{"formula": "amorphous SiO2 of ordinary density, built by bond switching", "case": "one HF molecule, at one cell's bottleneck, in a ring of 7 Si and 7 O atoms, centred 2.38 Å from the nearest atom of the undisturbed glass, closest contact H to O 1.57 Å", "xc": "r2SCAN+rVV10", "remark": "the glass is a bond-switching model", "length of the diffusive jump over the energy barrier [Å]": 2.9, "largest net host-atom displacement for the hop across the barrier [Å]": 0.2, "ETS − E(shallower site) for that single hop at coarser settings [eV]": 0.17, "ΔE‡ for that one hop from the deeper to the shallower site (coarser settings) [eV]": 0.19}
{"formula": "surface-fluorinated monoclinic HfO2(001) bearing 7.6 bridging fluorine atoms per square nanometer", "case": "surface Hf atom (bonded to 5 O and F, and to 2 F of the adsorbate; 1.4 Å below the adsorbate-free surface's top heavy atom) beside reacted F2 (split into 2 × F (on Hf)), areal coverage of 0.95 per square nanometer", "xc": "r2SCAN ΔSCF on r2SCAN+rVV10 geometries", "remark": "its lab check passed, but had no case like this; one of several forms of this termination; the surface is metastable, as it has a lower form; its calibration, in a metal, may not carry over; other products may be lower; less sure for a transition metal in a compound", "EB(Hf 4f7/2) (adsorbate-free surface E_vac = 0, calibrated to one experimental line) [eV]": 22.75}
{"formula": "hydroxylated α-Al2O3(0001) surface with 15.3 bridging OH groups per nm²", "case": "O atom (in C4H10AlO3; bonded to 2 O) of the adsorbed product of the step O-AlEt2* + O3 → O-AlEt(CH2CH2-OOOH)* (earlier: AlEt3 monomer binds at O-H and loses Et as C2H6), areal coverage of 0.73 per square nanometer", "xc": "r2SCAN ΔSCF on r2SCAN+rVV10 geometries", "remark": "its lab check passed, but had no case like this; the product may have lower forms", "initial-state component of the O 1s binding energy shift with respect to the substrate line [eV]": 4.94}